Calculated properties

compound	space group	case	theory	remark	isotropic component of the ⁵⁷Fe A tensor [MHz]	⁵⁷Fe dipolar hyperfine parameter A_dip (A∥ = A_iso + 2A_dip) [MHz]
monoclinic HfO2	P21/c	Fe on Hf's site, charge -1, spin 5/2, about C1 symmetry, nucleus: Fe with 6 O at 1.96 to 2.30 Å, part of the defect and with the most spin	DFT-HSE06	transition-metal guests' couplings missed their lab check; the orbital term is left out, and may be large	-21.3	0.10
rutile TiO2	P42/mnm	Fe on Ti's site, charge +1, spin 3/2, about C2v symmetry, nucleus: Fe with 6 O at 1.77 to 2.04 Å, part of the defect and with the most spin	PBEsol on HSE06 geometries	transition-metal guests' couplings missed their lab check; this charge is never the stable one; the ground state is unsure; the orbital term is left out, and may be large	-13.5	-0.88